DFT results

Formula; Symmetry; System; Method; Theoretical energy gap [eV]; lab value
1T-ZrSe2; -; under an applied pressure of 0.5 GPa; HSE06+D3(BJ); 0.5; ZrSe2 (1T, P-3m1) at ambient pressure: band gap 1.1 eV
Cu4CdSnS6; P2/m; -; HSE12s; 0.0; -
La2Er2In2O; I4/mmm; -; r2SCAN; 0.0; -
ordered CdSe0.5Te0.5; P3m1; (11-20) biaxial strain, ε = +3%; AM05; 0.0; -
ordered Zr0.5Ti0.5Ir3; Fm-3m; uniaxially strained by -1.6% along [001]; PBEsol; 0.0; -
ScBi3Sb2S9; P3m1; -; HSE06+D3; 1.0; -
V7Mo2; C2/m; under an applied pressure of 6 GPa; MS0; 0.0; -
RbCoS2; R-3m; -; HSE06; 2.1; -
TiGe2; I4/mmm; -; PBEsol; 0.0; TiGe2 (Fddd): band gap 0 eV (metallic, no gap)
Ta11Cr; Cmmm; (100) biaxial strain, ε = +0.8%; r2SCAN; 0.0; -
V2NiAl2B2; Cmmm; (001) biaxial strain, ε = -2%; r2SCAN; 0.0; -
C7H3ClN2O2; P-1; +0.8% uniaxial strain along [010]; DD-RSH-CAM; 5.8; -